At the DFT (r2SCAN) level, an In atom (bonded to 6 O; 3.90 Å from the defect) at an O vacancy (charge +2; the missing O was bonded to 1 In and 3 Zn; nearest metals Zn at 1.8 Å, Zn at 2.0 Å, Zn at 2.2 Å, In at 2.4 Å and Ga at 3.5 Å) in amorphous oxide with a metal composition of In:Ga:Zn = 1:1:4 (remark: such values missed their lab check, which had only other elements; a learned potential made the glass; the sign means little, as η is near 1) shows a ¹¹⁵In C_Q of 150 MHz and an EFG asymmetry parameter η of 0.90.

According to transition-state theory on rev-vdW-DF2//r2SCAN+rVV10, the reaction O-BCl2* + H2O2 → O-BCl(OOH)* + HCl (co-reactant's ligand exchange; following O-H* + BCl3 → O-BCl2* + HCl; the grafted B is bonded to one O of the surface) on α-cristobalite SiO2(101) surface with 4.9 single silanol groups/nm² (1.63 nm² cell) (remark: r2SCAN+rVV10 missed its lab check on barriers; the products lie above the transition state) has a log10 of the gas-surface reaction rate per available site (s⁻¹) at a reactant partial pressure of 1 Torr and 300 °C of 4.4, a log10 of the gas-surface reaction rate per available site (s⁻¹) at a reactant partial pressure of 1 Torr and 400 °C of 3.7, a base-10 logarithm of the forward reaction rate constant (s⁻¹) from the adsorbed complex at 100 °C of 9.9, a base-10 logarithm of the forward reaction rate constant (s⁻¹) from the adsorbed complex at 200 °C of 10.5, a base-10 logarithm of the forward reaction rate constant (s⁻¹) from the adsorbed complex at 300 °C of 10.8 and a base-10 logarithm of the forward reaction rate constant (s⁻¹) from the adsorbed complex at 400 °C of 11.0.

According to r2SCAN+rVV10, rock salt-type ZnO:Na,In (25% Na, 25% In, relative to all cations) (stress-free, one quasi-random Zn24Na12In12O48 cell) has an effective coordination number of O of 5.4 and an average first-shell bond length of O of 2.176 Å.

At the r2SCAN on r2SCAN+rVV10 geometries level, an S atom (bonded to H and C, and to Hf of the surface) of intact adsorbed EtSH on hydroxylated monoclinic HfO2(-111) slab carrying 2.3 terminal OH groups, 2.3 bridging OH groups and 2.3 H2O molecules per square nanometer of surface (coverage 0.76 per nm²) shows an initial-state Bader charge of S (no core hole) of -0.09 e, a S Bader charge (core-hole state, incl. hole charge) of -0.09 e and an increase in the adsorbate's Bader electron population with the core hole (an overestimate of the charge transfer) of 0.18.

According to B2GP-PLYP-D3(BJ)//ωB97X-D3(BJ), the gas-phase dissociative electron attachment e⁻ + MoCl4(NCMe) → MoCl3(NCMe)⁻ (rearranged) + Cl (NCMe: acetonitrile) (remark: not checked against measurements) has a thermodynamic threshold energy at 0 K of 0.97 eV.

At the hybrid DFT (HSE06) level, the V_N + 2H defect close to the Al2O3/Al0.25Ga0.75N(0001) interface (1.5 Å into the Al0.25Ga0.75N from interface 1, the Ga face, (0001), of Al0.25Ga0.75N against Al2O3) (remark: one site in one model; the defect moves or rebonds away from this site; not checked against measurements) shows a binding energy (positive if bound) relative to 2 separate atoms of interstitial H 5.0 Å into the Al0.25Ga0.75N (Fermi level at the CBM of Al0.25Ga0.75N) of 2.92 eV.

At the DFT (r2SCAN) level, As_{In} in ordered In0.5Al0.5P (space group #115) shows a Bader charge of the As atom in charge state +2 of 0.29 e, a Bader charge of the As atom in charge state +1 of 0.35 e, a Bader charge of the As atom in charge state 0 of 0.39 e, a Bader charge of the As atom in charge state -1 of 0.22 e and a Bader charge of the As atom in charge state -2 of -0.02 e.

At the HSE06 on r2SCAN geometries level, an O atom (bonded to 4 In; 3.39 Å from the defect) at an O vacancy (charge 0; the missing O was bonded to 4 In; nearest metals In at 1.5 Å, In at 2.2 Å, In at 2.2 Å, In at 2.5 Å and In at 3.7 Å) in amorphous In-Ga oxide (In:Ga = 3:1) (remark: such values missed their lab check; a learned potential made the glass) shows a C_Q (e²qQ/h) of ¹⁷O of -1.89 MHz.

According to LAK on r2SCAN geometries, an O atom (bonded to 1 In and 1 Ga; to 2 In and 1 Ga without the defect; 1.67 Å from the defect) at interstitial H (charge +1; as a hydroxyl; nearest metals Ga at 2.5 Å, Ga at 2.5 Å, In at 2.8 Å, In at 2.8 Å and Ga at 3.2 Å) in amorphous form of InGaZnO4 (remark: such values missed their lab check; a learned potential made the glass; includes a lasting rearrangement of the glass; the sign means little, as η is near 1) has a C_Q (e²qQ/h) of ¹⁷O of 5.04 MHz.

At the HISS + transition-state theory with r2SCAN prefactors level, the V_O+H complex in a-InAlO with In:Al = 2:1 (mean over sites) (remark: a learned potential made the glass; not checked against measurements; in r2SCAN it would probably ionise first at some sites) shows a log10(k/s⁻¹) of the lowest-barrier metal-to-metal H hop at 100 °C, q = +1 of -3.8, a log10(k/s⁻¹) of the lowest-barrier metal-to-metal H hop at 250 °C, q = +1 of 1.1 and a log10(k/s⁻¹) of the lowest-barrier metal-to-metal H hop at 400 °C, q = +1 of 3.8.

At the DFT (r2SCAN) level, the Ge-C pair (Ge on Si's site and C off-centre on a vacant Ni site) in NiSi (space group Pnma) (MnP type structure, 96-site supercell, 2.01 Å apart, on lattice sites 2.26 Å apart, sharing 1 host neighbour, C beside 3 Si and 1 Ni) shows a change in relaxation volume upon pair formation of -0.2 Å³, a maximum host-atom displacement of 0.20 Å, a Bader charge on Ge of 0.54 e, a shortest germanium-nickel distance of 2.33 Å, an offset Δr(Ge) from the lattice site of 0.56 Å and a Bader charge on C of -2.26 e.

At the PBEsol ΔSCF on r2SCAN geometries level, La on Zr's site next to W on Hf's site in HfZrO4 (space group Pc) (polar orthorhombic phase, Hf and Zr in alternate (001) planes, charge +1, atom: O with 1 W at 1.88 Å, 1 Zr at 2.19 Å and 1 La at 2.28 Å, 1.9 Å from the defect) (remark: such values missed their lab check) shows an O 1s XPS chemical shift vs. the equivalent site in the defect-free crystal of 0.62 eV and an O 1s BE shift referenced to the mean over O sites in the pristine host of 0.40 eV.

At the PBE0-D3(BJ)/SMD//B3LYP-D4 level, aqueous-phase scission of the tungsten–oxygen bond in WO2(OH)-OWO2OH (a molecular model for WO3) by the HF2⁻ ion (1 further explicit water, etchant at 1 mol/L, a path on which the metal first binds the new group) (remark: this method missed its lab check; the vibrations don't confirm a saddle; includes the metal's uptake of water; the metal may hold too few waters; with so few waters the separated reactants lie too high, so the etchant seems too reactive; forms with a further bridge, which can be much lower, were left out) shows a ΔG at 25 °C from the separated reactants to the first transition state (W–F bond formation with hydrogen transfer) of -5.2 kJ/mol.

At the hybrid DFT (HSE06) level, the (S_{C}–C_{i}) defect complex in 4H-carborundum (space group #186) (4H polytype, charge +1, spin 1/2, on the hexagonal site of C, about C1 symmetry, nucleus: C with 1 C at 1.42 Å and 3 Si at 1.81 to 1.87 Å, 1.42 Å from the atom with the most spin) shows a ¹³C Fermi contact term a of -6.99 MHz, a ¹³C anisotropic hyperfine parameter b (A∥ = a + 2b) of 8.52 MHz, a spin-up minus spin-down electron count in the atom's Voronoi cell of 0.088 electrons and a p-orbital spin population in the atom's PAW sphere of 0.034 electrons.

At the LAK on r2SCAN geometries level, an O atom (bonded to 1 In and 3 Zn; 3.37 Å from the defect) at an O vacancy (charge 0; the missing O was bonded to 3 In; nearest metals In at 1.5 Å, In at 2.2 Å, In at 2.6 Å, In at 3.5 Å and Zn at 3.5 Å) in amorphous In-Ga-Zn oxide (In:Ga:Zn = 5:1:6) (remark: such values missed their lab check; a learned potential made the glass; includes a lasting rearrangement of the glass) shows a C_Q (e²qQ/h) of ¹⁷O of -2.86 MHz.

At the r2SCAN+rVV10 level, the band of the C-H stretch of CH3 bonded to C (the lower in wavenumber of 2 such; 2 modes per cell) at the reacting site after the step SiH3(NiPr2) → SiH3* + NiPr2* on bare (0001)-oriented Ru (1.0 nm² cell) (remark: such values missed their lab check in r2SCAN+rVV10; the product may have lower forms) shows a harmonic wave number of the lowest-energy mode in the band of 2866 cm^-1 and a highest harmonic frequency in the band of 2878 cm^-1.

According to r2SCAN ΔSCF on r2SCAN+rVV10 geometries, a C atom (in C9H17N2Zr; bonded to H, 2 C and Zr; one of 5 alike) of the adsorbed product of the step ZrCp(NMe2)3 → Zr(C5H5)(NMe2)2* + NMe2* on bare Ge(100), with buckled dimers (p(2×2)) (coverage 0.78 per nm²) (remark: not checked against measurements; the product may have lower forms) has an initial-state part of the C 1s shift (relative to C bonded to H, 2 C and Zr in gaseous ZrCp(NMe2)3) of 1.64 eV.

According to transition-state theory on RPBE with PBEsol's prefactor, a single Sn adatom at a densely packed step edge of Nb(110) (remark: the same calculation in r2SCAN+rVV10 missed its lab check on barriers; the slab's magnetism may be an artefact) has a single-path rate of terrace migration by hopping at 25 °C of 7.8e+08 s⁻¹, a single-path rate of terrace migration by hopping at 100 °C of 3.5e+09 s⁻¹, a single-path rate of terrace migration by hopping at 250 °C of 2e+10 s⁻¹ and a single-path rate of terrace migration by hopping at 400 °C of 5.1e+10 s⁻¹.

According to r2SCAN molecular dynamics, the recoil ejection of Cl from the surface of Cl-dosed single-layer MoS2, 2.9 Cl per nm² (kick along the outward normal to the Cl atom, which has 1 Cl-Mo bond to the surface and is outermost, 1.40 nm² cell at 0 K, one trajectory after a recoil of 3.439 eV) has a maximum attractive force on the departing Cl atom of 2.17 eV/Å, a displacement of Cl along the outward surface normal at the maximum restoring force of 0.57 Å, an ejection angle from the surface normal as the Cl clears the surface of 22 degrees, a lateral KE of the ejected Cl as it comes clear of 0.08 eV, an instantaneous kinetic energy of the substrate atoms as the Cl breaks clear of 0.34 eV and a max. displacement in the slab as the Cl gets clear of 0.30 Å.

At the DFT (r2SCAN) level, an O atom (bonded to 3 Ga; 2.66 Å from the defect) at an O vacancy holding two H (charge 0; as two H on metals; the missing O was bonded to 3 Ga; nearest metals Ga at 2.1 Å, Ga at 2.3 Å, Ga at 2.9 Å, Zn at 3.0 Å and Ga at 3.2 Å) in amorphous oxide with a metal composition of In:Ga:Zn = 1:4:1 (remark: such values missed their lab check; a learned potential made the glass; includes a lasting rearrangement of the glass) shows a C_Q (e²qQ/h) of ¹⁷O of 5.72 MHz and an EFG asymmetry parameter η of 0.42.

According to LDA on r2SCAN+rVV10 geometries, a free-standing wurtzite (P6_3mc) ZnO(0001) slab with 6 cation layers (2×2 cell, with 4 × (OH⁻ added on the positive face and H⁺ added on the negative face) per 36 Å² cell) (remark: not checked against measurements; unsure, as the film's gap is nearly or fully closed in r2SCAN+rVV10; without spin, though a triplet is lower in r2SCAN+rVV10; includes the effect of the field from its faces' net charge; the bare film is only metastable) has a H2O adsorption energy per pair of charges placed on the faces, relative to the clean slab (negative if exothermic) of -0.704 eV.

According to ωB97M-V/SMD//B3LYP-D4, TS2 of the aqueous Si(NH2)3-NHSiH3 + H2O reaction assisted by H3PO4 (Si–N cleavage, cluster model of SiN_x) (3 further explicit waters, etchant at 1 mol/L, associative path; at this point: 2 H transfers) has a Wiberg index of the scissile Si–N bond to the leaving group of 0.81, an IAO partial charge of the central Si of 1.73 e and an IAO atomic charge on the departing N atom of -1.18 e.

According to DFT (r2SCAN), cleavage along the (211) plane of lithium fluoride (space group #225) (cut between atomic planes 0.81 Å apart, with Li and F outermost on both sides) has a rigid-body separation energy E_sep at a crack opening of 0.15 Å of 0.081 J/m2, a rigid-body separation energy E_sep at a crack opening of 0.3 Å of 0.284 J/m2, a rigid-body separation energy E_sep at a crack opening of 0.45 Å of 0.558 J/m2, a rigid-body separation energy E_sep at a crack opening of 0.6 Å of 0.867 J/m2, a rigid-body separation energy E_sep at a crack opening of 0.68 Å of 1.038 J/m2 and a rigid-body separation energy E_sep at a crack opening of 0.8 Å of 1.296 J/m2.

At the r2SCAN ΔSCF on r2SCAN+rVV10 geometries level, an O atom (bonded to C and Ti; accepting an H bond from N; one of 4 alike) of intact adsorbed Ti(OiPr)4 on NH2- and NH-covered beta-phase Si3N4(0001) (6.0 and 6.0 per nm², respectively) (coverage 0.67 per nm²) (remark: not checked against measurements) shows a ΔE_B(O 1s) relative to O bonded to C and Ti in the free TTIP molecule of -1.48 eV and an initial-state part of the O 1s shift (relative to O bonded to C and Ti in gaseous Ti(OiPr)4) of -0.58 eV.

According to hybrid DFT (HSE06), the (As_{N}–Ca_{Ga}) defect complex in gallium mononitride (charge 0, spin 1/2, about C3v symmetry, nucleus: Ca with 4 N at 2.19 to 2.50 Å and 1 As at 2.63 Å, part of the defect, 2.63 Å from the atom with the most spin) (remark: the isotropic part lacks core polarization) has an isotropic hyperfine coupling constant a_iso of ⁴³Ca of -22.2 MHz and an anisotropic ⁴³Ca hyperfine constant b (A∥ = a + 2b) of -5.82 MHz.

According to transition-state theory on HSE06-D3(BJ)//r2SCAN+rVV10, the etch step CH3F(g) → CH3 (on 1 O) + F (on 2 Ga), with the surface's Ga-O parted (CH3F breaking its C-F bond) on pristine (010) facet of β-phase Ga2O3 (1.37 nm² cell) (remark: not checked against measurements; the surface is metastable, as it has a lower form) has a log10 of the forward rate per vacant site (s⁻¹) from the gas at a reactant partial pressure of 1 Torr and 250 °C of -7.3, a log10 of the forward rate per vacant site (s⁻¹) from the gas at a reactant partial pressure of 1 Torr and 600 °C of -3.4, a log10 k (k in s⁻¹, reaction from the adsorbed state, 25 °C) of -15.0, a log10 k (k in s⁻¹, reaction from the adsorbed state, 250 °C) of -3.5 and a log10 k (k in s⁻¹, reaction from the adsorbed state, 600 °C) of 2.7.

According to DFT (r2SCAN), an added nitrogen atom in amorphous TiSi (in one cell, at the most stable site, with nearby atoms Si 1.86, Ti 2.00, Ti 2.09, Ti 2.14, Ti 2.17, Ti 2.45 Å away) (remark: a learned potential made the glass) has a wavenumber of the lowest of three localised nitrogen modes in a rigid host of 357 cm^-1, a median of the three nitrogen vibration frequencies in the frozen-host approximation of 524 cm^-1 and a vibrational frequency ν_max of N (highest of 3 modes, fixed host) of 575 cm^-1.

According to RPBE on rescaled r2SCAN geometries, (100) cleavage through a layer of substitutional V on Mo sites in molybdenum (space group #229) (2.52 V per nm² or 1 per 4 primitive cells of the plane, neutral cell, cut between atomic planes 1.58 Å apart) (remark: the same calculation in r2SCAN missed its lab check; may be of another magnetic state) has a change in relaxed ideal work of fracture per V atom (energy at the new surface minus that in the bulk, negative if embrittling) of 0.21 eV and a relative change in relaxed cleavage energy compared with the pristine crystal of 1.4 %.

At the rev-vdW-DF2 level, a single Mg-for-Si substitution in the terminating Si plane of ZrSi2(021) (axes c < a < b) (remark: metastable, as the impurity lies lower away from the site) shows a signed vertical distance of Mg above the clean slab's top atoms of 0.67 Å, an off-centre displacement of the magnesium atom of 0.67 Å, a distance between Mg and the closest Si atom of 2.82 Å, a distance between Mg and the closest Zr atom of 3.12 Å, a Bader charge on Mg of 0.67 e and a maximum displacement of the host atoms of 0.20 Å.

According to hybrid DFT (HSE06), a Si atom (bonded to 1 H at 1.60 Å and 3 Si at 2.33 to 2.35 Å; bonded to the added H; 7.3 Å into the Si0.75Ge0.25 from the other interface) at interstitial H (charge +1; 8.2 Å into the Si0.75Ge0.25 from the interface) in a stack of Si strained to the in-plane lattice of Si0.75Ge0.25(001) (remark: one small model of the interface) has a Si IAO charge (ground state) of 0.22 e.

At the B2GP-PLYP-D3(BJ)//ωB97X-D3(BJ) level, gaseous Ni(vtms)(CO)3 (name: tricarbonyl(vinyltrimethylsilane)nickel) (remark: not checked against measurements; the double hybrid and the other functionals disagree) shows a vertical IE of 9.63 eV and an adiabatic ionisation potential (AIP) of 9.38 eV.

According to rev-vdW-DF2, an ordered monolayer of the alkene C10H20 (C-H* + R-CH=CH2 → C-CH2CH2R*, R = octyl) on H-passivated diamond(111) surface, with every outermost C atom capped by one H (5.21 molecules per nm², 2 per cell) (remark: this kind of calculation missed its lab check) has a monolayer thickness d between the uppermost atoms of the uncoated substrate and of the molecules, neglecting H of 12.4 Å.